| crystal | space group | system | theory | remark | result |
|---|---|---|---|---|---|
| hexagonal SiC (4H, P6₃mc) containing 7.6×10²⁰ Se atoms/cm³ in place of 1.56% of the C atoms | - | periodic array of neutral dopants, site beside 4 Si (hexagonal), at the undoped r2SCAN lattice, site symmetry m, no spin-orbit coupling | TASK on r²SCAN geometries | not checked against measurements; another form is close in energy, and other methods may prefer it | ΔE$_V$ on doping (host-core aligned) -0.002 eV; spectral weight retained by the valence band edge 95 %; proportion of the VBM wavefunction residing on Se 3.0 %; change in CBM energy due to doping, with the host atom cores as reference -0.022 eV; spectral weight retained by the conduction band edge 79 %; fraction of the conduction band edge state on selenium 1.5 % |
| rutile SnO$_2$ | P4$_2$/mnm, No. 136 | $\mathrm{Ga_{Sn}}$-$\mathrm{Al_{Sn}}$, charge -1, spin 1/2, about Cs symmetry, nucleus: Ga with 6 O at 1.95 to 2.23 Å, part of the defect, 2.23 Å from the atom with the most spin | r²SCAN on HSE06 geometries | - | ⁶⁹Ga quadrupolar coupling constant C$_Q$ 13.6 MHz; spin-up minus spin-down electron count in the atom's Voronoi cell -0.007 electrons |
| Mo(NH$_3$)I$_2$* → Mo(NH$_3$)I* + I* on the Mo/N-terminated β-Mo$_2$N(001) surface | - | - | harmonic transition-state theory on RPBE//rev-vdW-DF2 | the saddle has no imaginary mode on a rigid slab; the saddle is mainly another motion than the bond's breaking | log10 k$_{fwd}$ (s⁻¹) at 200 °C 12.2; log10 k$_{fwd}$ (s⁻¹) at 300 °C 12.3; log10 k$_{fwd}$ (s⁻¹) at 400 °C 12.3; log10 of the reverse reaction rate per site in s⁻¹ at unit coverages and 300 °C 9.0 |
| indium aluminum arsenide (InAl$_3$As$_4$) | P$\bar{4}$3m, No. 215 | $\mathrm{Na_{Al}}$ defect, an ordered alloy, with the pure elements as reservoirs | HSE06 hybrid DFT | not checked against measurements | formation energy (E$_F$ = E$_g$/2) 2.23 eV; q minimizing the formation energy E$_f$(q) at E$_F$ = E$_g$/2 above the VBM -2 e; formation energy at the VBM for charge state 0 3.03 eV; formation energy at the VBM for charge state -2 4.38 eV |
| non-crystalline In-Ga oxide of metal composition In:Ga = 3:1 | - | In atom (bonded to 6 O at 2.12 to 2.19 Å), defect-free, quenched sample 6 | r2SCAN meta-GGA | such values missed their lab check, which had only other elements; a learned potential made the glass | nuclear quadrupole interaction constant C_Q(¹¹⁵In) 100 MHz; quadrupole asymmetry parameter η 0.56 |
| amorphous In-Zn oxide (In:Zn = 5:1) | - | In atom (neighbours O at 2.07, 2.08, 2.35 and 2.41 Å; H at 1.81 Å; nearest metal In at 3.22 Å; 1.81 Å from the defect) at an O vacancy with one H 2.8 Å away (charge -1; as H on metal; the missing O was bonded to 2 In and 1 Zn; the metals nearest to the vacant site are In at 1.8 Å, Zn at 1.9 Å, In at 2.5 Å, Zn at 2.7 Å and In at 3.6 Å) | HSE06 ΔSCF on r²SCAN geometries | not checked against measurements; a learned potential made the glass; it may ionize in a larger cell; metals trap two of the electrons, and in HSE06 such forms are almost never as stable as charge +1; without the cell's charged background, about 0.2 eV higher per unit of positive charge | indium 3d core-level binding energy minus its mean value in the film without defects 0.05 eV |
| diamond-cubic Ge | Fd-3m | vacancy of Ge next to interstitial F, at the measured lattice, charge 0, spin 1/2, about Cs symmetry, nucleus: Ge with 3 Ge at 2.43 to 2.46 Å and 1 F at 2.80 Å, with the most spin | DD-PBE0 on HSE06 geometries | sensitive to the k-mesh; the isotropic part lacks core polarization | isotropic ⁷³Ge hyperfine constant -167 MHz; b(⁷³Ge) (hyperfine tensor with A∥ = a + 2b) -20.1 MHz |
| Ni(CH$_2$CHCH$_2$)(CH$_2$CHCH)* dissociation to Ni(CH$_2$CHCH$_2$)* + CH$_2$CHCH* on Ni$_2$Al$_3$(10$\bar{1}$1)-Al | - | - | rev-vdW-DF2 | this method puts whole depositions too far uphill | energy change of the surface reaction, each species adsorbed on its own -0.05 eV |
| MoO2Br2 adsorbed on Si-terminated Mo3Si(110) precovered with 8.9 Si per nm² | - | 1.35 nm² cell | RPBE//rev-vdW-DF2 | the same calculation in rev-vdW-DF2 missed its lab check on clean surfaces; it may split as it lands | change in E$_{ads}$ with respect to the pristine surface (positive = less strongly bound) 0.42 eV |
| CCHC(CC)CC* fragmentation step giving CCHCCC* + C2* on a RuAl(110) slab with an Al/Ru mixed termination | - | - | r²SCAN+rVV10//rev-vdW-DF2 | not checked against measurements; the slab's lower magnetic state isn't used | energy change of the surface reaction, each species adsorbed on its own 0.26 eV |
| adsorbate-free Ta(110) surface | - | ordered monolayer of the thiol C11H24OS (R-SH → RS* + ½ H2, R = 11-hydroxyundecyl) | BEEF-vdW on rev-vdW-DF2 geometries | this kind of calculation missed its lab check | energetically most favorable coverage on a per-molecule basis (out of 3.72, 4.35 and 5.21) 4.35 molecules/nm² |
| gas-phase reaction Zr(NH$_2$)$_3$Cl + NH$_3$ → Zr(NH$_2$)$_4$ + HCl | - | - | collision-limit rate theory on ωB97M-V//ωB97X-D3(BJ) | this method missed its lab check on rates; no saddle was found, and the real rate may be far lower | upper limit to log10 of the reaction efficiency k/k$_{coll}$ at 100 °C (high-pressure limit) -15.4; upper limit to log10 of the reaction efficiency k/k$_{coll}$ at 200 °C (high-pressure limit) -12.1; upper limit to log10 of the reaction efficiency k/k$_{coll}$ at 300 °C (high-pressure limit) -9.9; upper limit to log10 of the reaction efficiency k/k$_{coll}$ at 400 °C (high-pressure limit) -8.4 |